Computed values

* Al2SnTe in I-42d: AMSET without the carriers' screening of phonons (r2SCAN's bands fitted to HSE06's, with spin-orbit coupling) relative contribution of polar optical phonons to hole scattering in the pure crystal at 900 K 80 %, AMSET p-type PF_best/PF_worst at 900 K and the optimal doping for the best axis 1.2, maximum p-type power factor along the best axis at 900 K from AMSET 48.4 μW/(cm K²), p-type conductivity at p = 10¹⁹ cm⁻³ and 900 K (AMSET) 53 S/cm, hole drift mobility μ computed using AMSET at a carrier density of 10¹⁹ cm⁻³ and 900 K 33 cm2/V·s
* La3ZnGaGe4 in Cm: r2SCAN bulk modulus B0 71 GPa
* Ti₃O₃N₂ in Cmcm: r2SCAN+rVV10 heat of formation -2.67 eV/atom
* LiHoRh₂ in Fm3̄m: r2SCAN, with independent particles film k at 365 nm 2.44, film n at 365 nm 1.73
* Sc₂Sn₂O₇ in Pmmn: HSE06 calculated smallest valence-to-conduction band separation at the same k-point 2.83 eV, calculated energy gap including spin-orbit interaction 2.83 eV
* Sr₄Bi₂O(103) slab in I4mm: r2SCAN+rVV10 (remark: may be polar) surface formation energy 0.82 J/m^2
* LaBi₂O₄Cl in P4/mmm: r2SCAN+rVV10 modulus of elasticity in shear 35 GPa, Young's modulus (Y) 91 GPa
* In2TeSe in P-6m2: HSEsol heat of formation -0.51 eV/atom
* Ag₆MoCl₁₂(21̄1̄3) slab in R3̄: r2SCAN electron work function 6.53 eV
* ZrTa₂C₃ in P3̄m1: r2SCAN bulk modulus B0 301 GPa
* LaBiO₄ in C2/c: HSE06 calculated smallest valence-to-conduction band separation at the same k-point 2.73 eV, volumetric mass density 7.74 g/cm³, energy relative to the most stable decomposition products 36 meV atom⁻¹
* orthorhombic strontium bismuth titanate(100) slab: r2SCAN surface formation energy 0.84 J/m^2
* CuSb in P6₃/mmc: r2SCAN, at 300 K with vibrations phonon-corrected volume V at 300 K from the r2SCAN meta-GGA 19.58 A^3/atom
* ScTiO in P-3m1, (10-11) surface: r2SCAN electron work function 3.47 eV
* SrVS3 in Cmc21, (131) surface: r2SCAN (remark: may be polar) surface formation energy 0.35 J/m^2
* MgC₄N₂H₄Cl₂ in Cmmm: r2SCAN cell volume per atom 12.3 A^3/atom